Simulation summary

Crystal, Space group, expt., Functional, Theoretical Eg (with SOC) [eV]
Ni4PtCu15, P4/mmm, -, r2SCAN, 0.00
orthorhombic ordered Hf0.5Ti1.5Sb, Pmc2_1, -, r2SCAN, 0.00
Y2MnPt3Si4, P-4m2, -, r2SCAN, 0.00
CsTlPuTe3, P21/m, -, r2SCAN+rVV10, 0.00
tetragonal UPdSb2, P4/nmm, -, r2SCAN, 0.00
In9GaSn2, Pmmm, -, r2SCAN, 0.00
hexagonal Zr5Sn3Ge, P6_3/mcm, -, r2SCAN, 0.00
orthorhombic Cu3SbSe4, Pmn2_1, Cu3SbSe4 (I-42m): band gap 0.3 eV, HSE06, 0.00
orthorhombic CrPt3Cu2, Cmmm, -, r2SCAN, 0.00
LaBiSe, P4/nmm, -, HSE06, 0.00
tetragonal Ta2NbZn, P4/mmm, -, r2SCAN, 0.00
cubic YNi4Sn, F-43m, -, r2SCAN, 0.00
Pd4Pt4Bi, I4/mmm, -, r2SCAN, 0.00
trigonal Zr2N2Te, P-3m1, -, HSE06, 0.00
monoclinic ordered IrSn0.75Si0.25, Pm, -, r2SCAN, 0.00
monoclinic ordered Sc3AsTe1.5S0.5, C2/m, -, HSE06, 0.00
orthorhombic Sc5Ti5Sn6, Amm2, -, r2SCAN, 0.00
monoclinic Au7In2Ga2, C2/m, -, r2SCAN, 0.00
tetragonal Fe5Pt4Au, P4/mmm, -, r2SCAN, 0.00
monoclinic Ti4Ta2Si3C3, C2/c, -, r2SCAN, 0.00
rhombohedral ordered Y2Sn0.25Ge0.75Te, R-3m, -, HSE06, 0.00
orthorhombic Pt3Sb2, Ibam, -, HSE06, 0.00
monoclinic Hf2Se3, P2_1/m, -, HSE06, 0.00
Ta2Se8I, I422, "band gap 0.26 eV (full Peierls gap, below 263 K transition, resistivity vs temperature)", r2SCAN+rVV10, 0.00